Simulation summary

Sb at the Σ5 (001) twist GB in bcc Mo (one segregated atom for every 0.99 nm² of boundary) was studied in RPBE (remark: only its sign in r2SCAN was checked against measurements), where its free-surface minus interface segregation energy per solute atom (Rice-Wang, negative = embrittling), with the solute at its as-cleaved surface site equals -2.14 eV.
Within PBEsol, the Al atom at the coherent Rh/Ru interface with Rh(111) ∥ Ru(0001) (Γ = 1/0.75 atoms/nm², 1:1 interface supercell, twisted by 0°, Ru lattice strained -0.6% and -0.6%) (remark: the same calculation in r2SCAN missed its lab check; an idealized interface, with no sites tried inside the Ru; the conductor would break within itself first) is found to have a Rice-Wang change in work of separation per solute atom, solute on the Rh fracture surface (negative if embrittling) of -0.27 eV.